hexagonal MoTe2(0001) grown on monoclinic MnPS3(001)
functional: r²SCAN+rVV10
work of separation: 0.299 J/m²
shortest distance across: 3.88 Å
interface dipole: 0.103 eV